r²SCAN+rVV10 run on ferroelectric Pca2_1 ZrO2(001) film sandwiched between W(110) electrodes under short-circuit conditions, 8 cation planes thick, bcc W strained to fit the film, abrupt single-domain model, polarization counted from cubic fluorite, with 1/2 O removed and 1/2 F added for each outermost cation at its top interface, polarized away from the top interface (remark: not checked against measurements; includes any change in the interface's reconstruction) finished: energy change from the stoichiometric interface (relative to O2 and F2 at 0 K, uncorrected) = 0.31 eV per O replaced